First-principles data

formula & space group & case & theory & remark & result \\
\hline
Sn2Si3 & No. 8 & (001) plane strained biaxially by -2% & PET-OMat-S (machine-learned potential) & - & elastic strain energy 6.689 meV atom⁻¹; average in-plane stress (tensile positive) -2.111 GPa \\
brownmillerite Sr2In2O5 & Ima2 & -3% uniaxial strain along [001] & DFT-PBE & - & elastic strain energy 5.673 meV atom⁻¹; applied uniaxial stress (σ > 0 for tension) -3.623 GPa \\
alpha-Li3N & - & (0001) plane strained biaxially by -0.5% & DFT-PBEsol & - & elastic strain energy 0.460 meV atom⁻¹; average in-plane stress (tensile positive) -0.824 GPa \\
HfTi3O8 & C2/m & +3.6% biaxial strain in the (001) plane & DFT-PBE & - & elastic strain energy 27.44 meV atom⁻¹; average in-plane stress (tensile positive) 11.04 GPa \\
LaYAl2O6 & No. 123 & +3% biaxial (001) strain at constant perpendicular cell length & MACE-MPA-0 (machine-learned potential) & - & elastic strain energy 25.77 meV atom⁻¹; average in-plane stress (tensile positive) 12.05 GPa \\
Ni4SiGe3 & No. 6 & (100) plane strained biaxially by +3% & DFT-PBE & doubtful & elastic strain energy 13.06 meV atom⁻¹ \\
HfTiN2 & No. 12 & +2.4% biaxial (001) strain at constant perpendicular cell length & MACE-MPA-0 (machine-learned potential) & - & elastic strain energy 22.52 meV atom⁻¹; average in-plane stress (tensile positive) 13.24 GPa \\
HfZrO4 & No. 115 & uniaxially strained by +1% along [001] & DFT-PBEsol & - & elastic strain energy 0.983 meV atom⁻¹; applied uniaxial stress (σ > 0 for tension) 2.739 GPa \\
MgZnO2 & P3m1 & -1% uniaxial strain along [0001] & rigid-ion Morse (force field) & - & elastic strain energy 0.241 meV atom⁻¹; applied uniaxial stress (σ > 0 for tension) -0.626 GPa \\
WCrO6 & No. 4 & [001]–[100] shear strain: +1.8% & DFT-PBEsol & - & elastic strain energy 0.713 meV atom⁻¹; τ 0.981 GPa \\
Al5InSb6 & No. 157 & (0001) plane strained biaxially by -1% & PET-OMat-S (machine-learned potential) & - & elastic strain energy 2.029 meV atom⁻¹; average in-plane stress (tensile positive) -1.042 GPa \\
Co9S8 & Fm-3m & +0.75% biaxial strain in the (110) plane & MACE-MPA-0 (machine-learned potential) & - & elastic strain energy 1.086 meV atom⁻¹; average in-plane stress (tensile positive) 1.673 GPa \\
Al3BSb4 & P-43m & -3% uniaxial strain along [001], other dimensions held & SevenNet-0 (machine-learned potential) & - & elastic strain energy 4.931 meV atom⁻¹; applied uniaxial stress (σ > 0 for tension) -2.043 GPa \\
PtNiTe2 & No. 164 & uniaxially strained by +0.75% along [1-100] & PET-OMat-S (machine-learned potential) & - & elastic strain energy 0.290 meV atom⁻¹; applied uniaxial stress (σ > 0 for tension) 0.571 GPa \\
SnGeO4 & No. 31 & ε = +4.5% along [100], all other strain components zero & MACE-MPA-0+D3(BJ) (machine-learned potential) & - & elastic strain energy 24.24 meV atom⁻¹; applied uniaxial stress (σ > 0 for tension) 15.05 GPa \\
SrSnO3 & No. 74 & (001) plane strained biaxially by -1.5% & PBE+D3(BJ) & - & elastic strain energy 5.001 meV atom⁻¹; average in-plane stress (tensile positive) -3.975 GPa \\